Simulation summary

Calculations on RuO4 on 4H-SiC(0001) terminated by one H atom per surface Si atom (1.02 intact molecules per nm²) with r2SCAN+rVV10 (remark: not checked against measurements; at best metastable, as a reacted form is lower in r2SCAN+rVV10) yield an adsorbate binding energy Eb (more negative = stronger binding) of -0.28 eV.

With DFT-LDA, we obtain for P42/nmc tetragonal HfO2, Ba on 9.38% of cation sites, compensating O vacancies on 4.69% of O sites (zero external stress, random alloy modelled by one Hf29Ba3O61 SQS) (remark: not checked against measurements; the tetragonal cell is distorted, and is tetragonal only on average) a shortest pseudocubic lattice parameter of 5.092 angstrom, a bpc (apc ≤ bpc ≤ cpc) of 5.099 angstrom and a longest pseudocubic axis of 5.117 angstrom.